Computed values

crystal, symmetry, method, result
orthorhombic Sr3ScAs3, #64, r2SCAN+rVV10, nearest neighbours (Sc–As) 2.58 Å; nearest neighbours (Sr–As) 3.08 Å
tetragonal YTi2Ga2, #139, r2SCAN meta-GGA, nearest neighbours (Ga–Ga) 2.48 Å; nearest neighbours (Ti–Ga) 2.69 Å; nearest neighbours (Y–Ga) 3.11 Å
orthorhombic MgRuGa, #38, r2SCAN meta-GGA, nearest neighbours (Ru–Ga) 2.60 Å; nearest neighbours (Mg–Ga) 2.66 Å; nearest neighbours (Mg–Ru) 2.66 Å
triclinic LaTa2O5N, #1, r2SCAN meta-GGA, nearest neighbours (Ta–N) 1.87 Å; nearest neighbours (Ta–O) 1.89 Å; nearest neighbours (La–O) 2.39 Å